Calculated properties

crystal, case, method, remark, reaction energy from the separated reactants to the adsorbed products [eV]
bare W(110) surface, "reaction MoCl5 → MoCl4* + Cl* at a full inhibitor layer of octylphosphonic acid (bound by OctPO3H2 → PC8H18O3* + ½ H2; 5.4 per nm²), 1.48 nm² cell", optB88-vdW//r²SCAN+rVV10, "not checked against measurements; includes a rearrangement of the surface; the inhibitors move aside, over an unknown barrier", -1.45